Crystal  Space group  Case  Theory  Remark  Top optical phonon [cm-1]
HfSiN<sub>2</sub>O  Cc  -  SevenNet-l3i5 (machine-learned potential)  without LO-TO splitting  946
TiNb<sub>2</sub>MoCo<sub>8</sub>  P-4m2  -  PET-OMat-S (machine-learned potential)  without LO-TO splitting  364
HfGeSi<sub>2</sub>O<sub>8</sub>  Pm  -  MACE-MPA-0 (machine-learned potential)  without LO-TO splitting  871
MoSiC<sub>2</sub>  P3m1  (0001)-plane biaxial strain: +2.4%  DFT-PBE  without LO-TO splitting  736